| formula | case | method | remark | result |
|---|---|---|---|---|
| clean (0001) surface of ruthenium | C atom (bonded to 3 H and C; one of 2 alike) of intact adsorbed SiMe3(NEt2), adsorption density 0.99 nm⁻² | RPBE ΔSCF on r2SCAN+rVV10 geometries | its lab check passed, but had no case like this; the hole is probably overscreened in this small cell; a charge-transfer final state, so the main line may lie higher | BE(C 1s) relative to the Fermi edge with single-line experimental calibration 285.38 eV |
| gaseous pentacarbonyliron (Fe(CO)5) | C atom (bonded to O and Fe; the lower in binding energy of 2 such; one of 3 alike), isolated molecule | r2SCAN ΔSCF on r2SCAN+rVV10 geometries | - | vacuum-referenced C 1s core-level binding energy calibrated against one experimental peak 293.77 eV; shift in C 1s core ionisation energy relative to carbon attached to 4 H in CH4 gas 2.93 eV; C 1s CLS in the initial-state approximation, relative to C bonded to 4 H in an isolated CH4 molecule 4.27 eV; screening term in ΔEB(C 1s) relative to C bound to 4 H in CH4(g) -1.34 eV |
| clean (111) surface of copper | C atom (in C6H6N; bonded to N and 2 C) of the adsorbed product of the step aniline → NHPh* + H* (aniline dissociates at a bond to H), adsorption density 1.14 nm⁻² | r2SCAN ΔSCF on r2SCAN+rVV10 geometries | its lab check passed, but had no case like this; the product may have lower forms | BE(C 1s) relative to the Fermi edge with single-line experimental calibration 285.37 eV |
| dehydrated amorphous SiO2 with strained, exposed Si sites and 1.4 free OH/nm² | C atom (in C6H16NSi; bonded to H, N and 2 C; one of 2 alike) of reacted SiH3(NiPr2) (split into C6H16NSi (on O) and H (on Si)), adsorption density 0.69 nm⁻² | PBEsol ΔSCF on r2SCAN+rVV10 geometries | its lab check passed, but had no case like this; one small patch, and a learned potential made the glass; the surface is metastable, as it has a lower form; other products may be lower | binding energy Eb of the carbon 1s level with respect to the vacuum level of the surface without adsorbates (calibrated to one measured line) 291.24 eV |
| gaseous dicarbonyl(cyclopentadienyl)(ethyl)ruthenium (RuCpEt(CO)2) | C atom (bonded to H, 2 C and Ru; one of 5 alike), isolated molecule | r2SCAN ΔSCF on r2SCAN+rVV10 geometries | its lab check passed, but lacked some of these elements | vacuum-referenced C 1s core-level binding energy calibrated against one experimental peak 290.77 eV; shift in C 1s core ionisation energy relative to carbon attached to 4 H in CH4 gas -0.07 eV; C 1s CLS in the initial-state approximation, relative to C bonded to 4 H in an isolated CH4 molecule 1.66 eV; screening term in ΔEB(C 1s) relative to C bound to 4 H in CH4(g) -1.73 eV |
| clean (110) surface of molybdenum | C atom (bonded to H and 2 C, and to 3 Mo of the surface) of intact adsorbed CoCp2, adsorption density 0.89 nm⁻² | PBEsol ΔSCF on r2SCAN+rVV10 geometries | its lab check passed, but had no case like this; partly dissociated, with a bond stretched by over 18% | BE(C 1s) relative to the Fermi edge with single-line experimental calibration 284.56 eV |
| clean (111) surface of platinum | C atom (in C10H9Ru; bonded to H, 2 C and Ru; one of 9 alike) of the adsorbed product of the step RuCp2 → C10H9Ru* + H* (RuCp2 dissociates at a C-H bond of a ring), adsorption density 0.94 nm⁻² | r2SCAN ΔSCF on r2SCAN+rVV10 geometries | its lab check passed, but had no case like this; the program warned about the relaxation's electronic state; the product may have lower forms; a charge-transfer final state, so the main line may lie higher | BE(C 1s) relative to the Fermi edge with single-line experimental calibration 284.82 eV |
| clean (111) surface of rhodium | C atom (in C8H10O2Ru; bonded to 3 H and C; one of 2 alike) of the adsorbed product of the step Ru(dmbd)(CO)3 → Ru(dmbd)(CO)2* + CO* (dmbd = 2,3-dimethylbutadiene), adsorption density 1.01 nm⁻² | PBEsol ΔSCF on r2SCAN+rVV10 geometries | its lab check passed, but had no case like this; the product may have lower forms; a charge-transfer final state, so the main line may lie higher | BE(C 1s) relative to the Fermi edge with single-line experimental calibration 284.26 eV |